* TaNiAs (Pnma): r²SCAN energy of formation -0.45 eV/atom
* Cu₂Mg₂O₅ (P1̄): r²SCAN+rVV10 volume 9.8 Å³/atom
* Ba₂CrWO₆ (I4/mmm): r²SCAN+U+rVV10 volume 13.6 Å³/atom
* YAuTe₂ (Pnnm): r²SCAN+rVV10 density 7.33 g/cm³, energy above competing phases 89 meV/atom, cohesive energy 4.27 eV/atom